[DFT (r2SCAN)] Cu2MgGaS4 (I-42m): total magnetic moment per atom = 0.08 μ_B/atom
[DFT (r2SCAN)] YZr5N6 (C2/m): elastic constant C44 = 179 GPa, elastic constant C55 = 177 GPa, elastic constant C66 = 154 GPa, elastic constant C15 = -33.6 GPa, elastic constant C25 = 34.0 GPa, elastic constant C35 = -0.9 GPa
[DFT (r2SCAN)] YSF (P63/mmc): hole effective mass in the ab plane = 0.73 m₀, c-axis hole effective mass = 2.5 m₀
[DFT (r2SCAN)] NbPdPt2 (Pmmn): Fermi-level density of states = 0.45 per eV per atom
[r2SCAN+U] Li4FeRuO6 (C2): electric field gradient (EFG) Vzz at iron nuclei = 1.18 ×10²¹ V/m², Fe quadrupolar asymmetry parameter ηQ = 0.30, electric field gradient (EFG) Vzz at ruthenium nuclei = -0.93 ×10²¹ V/m², Ru quadrupolar asymmetry parameter ηQ = 0.24, Ru quadrupolar coupling magnitude = 10.4 MHz, highest-frequency Ru NQR line = 3.08 MHz
[DFT (r2SCAN)] La2InGe2 (P4/mbm): Drude plasma frequency = 3.07 eV, r.m.s. Fermi speed = 4.54 ×10⁵ m/s, ρλ = 24.6 ×10⁻¹⁶ Ω m², minimum unscreened plasma frequency = 2.53 eV, Drude plasma energy (maximum over directions) = 3.94 eV, ρλ along the most favorable axis = 14.5 ×10⁻¹⁶ Ω m²
[DFT (r2SCAN)] YRuBN (P4/nmm): L* = 74, CIELAB red-green coordinate a* = 4, CIE 1976 b* coordinate = 7, colour coordinate C* (CIELAB) = 8
[r2SCAN+rVV10] Sr4PdAu (C2/c): average Bader charge of Sr = 1.01 e, average Bader charge of Pd = -2.12 e, average Bader charge of Au = -1.91 e